First-principles data

Q: What does hybrid DFT (HSE06) give for In2AlP3 in Cc?
A: The complexity factor of the holes in HSE06 is 1.7, the hole mass in HSE06, in the lightest direction is 0.57 mₑ, the hole mass in HSE06, in the heaviest direction is 0.65 mₑ, the least vertical distance from the holes' band to the next, near its edge, in HSE06 is 0.02 eV, the assured complexity factor of the holes in HSE06 is 1.7 and the assured density-of-states mass of the holes in HSE06 is 0.88 mₑ.

Task: estimate the hybrid DFT (HSE06) result for luzonite-type InGa3N4.
Answer: complexity factor of the holes in HSE06 3.7, hole mass in HSE06, in the lightest direction 1.18 mₑ, hole mass in HSE06, in the heaviest direction 1.18 mₑ, least vertical distance from the holes' band to the next, near its edge, in HSE06 0.00 eV, assured complexity factor of the holes in HSE06 3.7 and assured density-of-states mass of the holes in HSE06 2.80 mₑ

Q: What does hybrid DFT (HSE06) give for CuAl3P2Se2 in P-4m2?
A: The complexity factor of the holes in HSE06 is 1.4, the hole mass in HSE06, in the lightest direction is 0.95 mₑ, the hole mass in HSE06, in the heaviest direction is 2.00 mₑ, the least vertical distance from the holes' band to the next, near its edge, in HSE06 is 0.04 eV, the assured complexity factor of the holes in HSE06 is 1.3 and the assured density-of-states mass of the holes in HSE06 is 1.28 mₑ.

Task: estimate the hybrid DFT (HSE06) result for BaAgTeF in P4/nmm.
Answer: complexity factor of the holes in HSE06 2.5, hole mass in HSE06, in the lightest direction 0.39 mₑ, least vertical distance from the holes' band to the next, near its edge, in HSE06 0.35 eV, assured complexity factor of the holes in HSE06 2.5 and assured density-of-states mass of the holes in HSE06 1.05 mₑ

Q: What does hybrid DFT (HSE06) give for CuBe2AlTe4 in I-4?
A: The complexity factor of the holes in HSE06 is 1.8, the hole mass in HSE06, in the lightest direction is 0.43 mₑ, the hole mass in HSE06, in the heaviest direction is 0.45 mₑ, the least vertical distance from the holes' band to the next, near its edge, in HSE06 is 0.01 eV, the assured complexity factor of the holes in HSE06 is 1.8 and the assured density-of-states mass of the holes in HSE06 is 0.65 mₑ.

Task: estimate the hybrid DFT (HSE06) result for CaHfN2 in P4/nmm.
Answer: complexity factor of the holes in HSE06 1.0, hole mass in HSE06, in the lightest direction 0.56 mₑ, hole mass in HSE06, in the heaviest direction 1.64 mₑ, least vertical distance from the holes' band to the next, near its edge, in HSE06 0.16 eV, assured complexity factor of the holes in HSE06 1.0 and assured density-of-states mass of the holes in HSE06 0.74 mₑ

Task: estimate the hybrid DFT (HSE06) result for In3Al2P5 in Imm2.
Answer: complexity factor of the holes in HSE06 2.4, hole mass in HSE06, in the lightest direction 0.19 mₑ, hole mass in HSE06, in the heaviest direction 7.79 mₑ, least vertical distance from the holes' band to the next, near its edge, in HSE06 0.06 eV, assured complexity factor of the holes in HSE06 2.4 and assured density-of-states mass of the holes in HSE06 0.75 mₑ

Q: What does hybrid DFT (HSE06) give for MgBe3Se4 in Amm2?
A: The complexity factor of the holes in HSE06 is 1.3, the hole mass in HSE06, in the lightest direction is 0.32 mₑ, the hole mass in HSE06, in the heaviest direction is 2.37 mₑ, the least vertical distance from the holes' band to the next, near its edge, in HSE06 is 0.09 eV, the assured complexity factor of the holes in HSE06 is 1.3 and the assured density-of-states mass of the holes in HSE06 is 0.78 mₑ.